[r²SCAN] amorphous In-Ga-Zn oxide (In:Ga:Zn = 10:1:1), O atom (bonded to 3 In and 1 Ga; 3.26 Å from the defect) at an O vacancy (charge +2; the missing O was bonded to 4 In; nearest metals In at 2.0 Å, In at 2.2 Å, In at 2.3 Å, In at 2.3 Å and Ga at 3.4 Å) (remark: such values missed their lab check; a learned potential made the glass): electric quadrupole coupling constant C_Q of the O-17 nucleus = -2.16 MHz, asymmetry η_Q of the quadrupole coupling tensor = 0.59
[collision-limit rate theory on ωB97M-V//ωB97X-D3(BJ)] gas-phase formation of Rh(NH2)2Cl and HCl from Rh(NH2)Cl2 and NH3 by protonolysis (remark: this method missed its lab check on rates; no saddle was found, and the real rate may be far lower; needs a change of spin, so may be far slower; the pair may be trapped as a complex; a second search found a slower path, over a saddle): log10 of the upper limit to the high-pressure rate constant (cm³ molecule⁻¹ s⁻¹) for the singlet pathway at 100 °C = -16.5, log10 of the upper limit to the high-pressure rate constant (cm³ molecule⁻¹ s⁻¹) for the singlet pathway at 200 °C = -15.1, log10 of the upper limit to the high-pressure rate constant (cm³ molecule⁻¹ s⁻¹) for the singlet pathway at 300 °C = -14.2, log10 of the upper limit to the high-pressure rate constant (cm³ molecule⁻¹ s⁻¹) for the singlet pathway at 400 °C = -13.6